According to DFT-LDA, Hf$_{2}$SnGeO$_{8}$ [Immm, No. 71] has a mean Sn–neighbor distance (6 nearest neighbors) of 2.059 Å.